| compound | system | functional | remark | result |
|---|---|---|---|---|
| F as an interstitial at the interface of Er3Si5(11-21) on Si(001) | 1.69×10¹⁴ per cm² | DFT-HSE06 | a lone dopant may differ; an idealized interface; the same calculation in r2SCAN failed its lab check | relative energy of an interstitial in bulk silicon (main interface site as zero) 2.68 eV; interfacial interstitial energy relative to the main interface site 0.00 eV; ΔE (main interface site → interstitial site in bulk Er3Si5) 0.71 eV |
| B in place of Si at the interface of ScSi(010) on Si(001) | 1.69×10¹⁴ per cm² | DFT-r2SCAN | another sort of site lies lower; a nearly equal site gives another shift; a lone dopant may differ; an idealized interface; this method failed its lab check | energy at the Si site in bulk ScSi relative to the main interface site 1.37 eV |
| Ge_Si at the Y3Si5(0001)/Si(111) interface | 1.3 × 10¹⁴ atoms per square centimeter | DFT-r2SCAN | an idealized interface; this method failed its lab check | energy difference ΔE for Si-site substitution in bulk-like Si, measured from the main interface site 0.15 eV; relative energy ΔE (Si site, Si atomic layer 6, main interface site = 0) 0.15 eV; energy change on moving the impurity from the main interface site to a substitutional site in the third atomic layer of Si 0.16 eV; energy at the substitutional site in the second Si atomic layer relative to the main interface site 0.16 eV; substitutional impurity energy in the first atomic plane of silicon, referenced to the principal interfacial site 0.00 eV; interfacial interstitial energy relative to the main interface site 0.19 eV |
| SiO2/Si(111):Sb_Si, interface site, graded model | 1.95 × 10¹⁴ atoms per square centimeter | DFT-HSE06 | a nearly equal site gives another shift; energies inside the oxide are probably several eV too high; an idealized interface; this method failed its lab check | energy difference ΔE for Si-site substitution in bulk-like Si, measured from the main interface site -0.11 eV; energy change on moving the impurity from the main interface site to a substitutional site in the third atomic layer of Si 0.00 eV; energy at the Si site in bulk SiO2 relative to the main interface site 5.07 eV |
| Al in place of Si at the interface of ScSi(010) on Si(001) | 1.69×10¹⁴ per cm² | DFT-HSE06 | a nearly equal site gives another shift; a lone dopant may differ; an idealized interface; the same calculation in r2SCAN failed its lab check | energy difference ΔE for Si-site substitution in bulk-like Si, measured from the main interface site 1.29 eV; energy change on moving the impurity from the main interface site to a substitutional site in the third atomic layer of Si 0.05 eV; energy at the substitutional site in the second Si atomic layer relative to the main interface site 0.00 eV; energy at the Si site in bulk ScSi relative to the main interface site 0.98 eV |
| platinum substitution for titanium at the TiSi(111)/Si(001) interface | 1.12 × 10¹⁴ atoms per square centimeter | DFT-r2SCAN | another sort of site lies lower; a nearly equal site gives another shift; an idealized interface; this method failed its lab check | energy difference ΔE for Si-site substitution in bulk-like Si, measured from the main interface site 1.37 eV; substitutional impurity energy in the first atomic plane of silicon, referenced to the principal interfacial site -0.96 eV; energy difference ΔE (Ti site in the 2nd TiSi atomic plane minus main interfacial site) 0.00 eV; relative energy (substituting for Ti in atomic layer 3 of TiSi, vs. main interface site) 1.05 eV; energy at the Ti site in bulk TiSi relative to the main interface site 1.11 eV |
| Ge on the shared Ga/In sublattice at the interface of TiN(001) with In0.5Ga0.5As(001) | 1.44 × 10¹⁴ atoms per square centimeter | DFT-HSE06 | an idealized interface; the same calculation in r2SCAN failed its lab check on Si and Ge | energy at the In site in bulk In0.5Ga0.5As relative to the main interface site 0.46 eV; energy with respect to the main interfacial site when substituting for indium in the fourth atomic layer of In0.5Ga0.5As 0.14 eV; energy difference ΔE (Ga site in the 2nd In0.5Ga0.5As atomic plane minus main interfacial site) 0.00 eV |
| substitutional Ge on the Si site at the C49-TiSi2(010)/Si(001) interface | 1.69 × 10¹⁴ atoms per square centimeter | DFT-r2SCAN | the contact is strongly strained; an idealized interface; this method failed its lab check | relative energy of a dopant substituting for Si in bulk C49-TiSi2 (main interface site = 0) 0.49 eV |
| substitutional Sn on Ge or Si sites at the Ge/Si0.25Ge0.75(001) interface | 1.59 × 10¹⁴ atoms per square centimeter | DFT-r2SCAN | the alloy is an ordered stand-in | energy at the Ge site in bulk Si0.25Ge0.75 relative to the main interface site 0.02 eV; energy at the Si site in bulk Si0.25Ge0.75 relative to the main interface site 0.02 eV; ΔE (replacing Si in Si0.25Ge0.75 atomic layer 6, with respect to the main interface site) 0.02 eV; relative energy (substituting for Ge in atomic layer 3 of Si0.25Ge0.75, vs. main interface site) 0.01 eV; energy difference ΔE (Ge site in the 2nd Si0.25Ge0.75 atomic plane minus main interfacial site) 0.01 eV; ΔE vs. main interface site (Ge site, Si0.25Ge0.75 atomic layer 1) 0.03 eV |
| As_Si at the PtSi(110)/Si(111) interface | 1.3 × 10¹⁴ atoms per square centimeter | DFT-HSE06 | a nearly equal site gives another shift; an idealized interface; the same calculation in r2SCAN failed its lab check | energy difference ΔE for Si-site substitution in bulk-like Si, measured from the main interface site 0.55 eV; energy change on moving the impurity from the main interface site to a substitutional site in the third atomic layer of Si 0.30 eV; substitutional impurity energy in the first atomic plane of silicon, referenced to the principal interfacial site 0.00 eV; energy at the Si site in bulk PtSi relative to the main interface site 1.14 eV |
| InAs/GaSb(001) heterostructure with an interfacial Sb atom replaced by P | 1.33 × 10¹⁴ atoms per square centimeter | DFT-r2SCAN | - | energy at the Sb site in bulk GaSb relative to the main interface site 0.12 eV; energy at the Sb site in the seventh atomic layer of GaSb relative to the main interface site 0.12 eV; relative energy (substituting for Sb in atomic layer 3 of GaSb, vs. main interface site) 0.12 eV; ΔE vs. main interface site (Sb site, GaSb atomic layer 1) 0.00 eV |
| GaP/Si(001) interface containing H interstitials | 1.69 × 10¹⁴ atoms per square centimeter | DFT-r2SCAN | - | relative energy of an interstitial in bulk silicon (main interface site as zero) 0.06 eV; interfacial interstitial energy relative to the main interface site 0.00 eV; ΔE (main interface site → interstitial site in bulk GaP) 0.42 eV |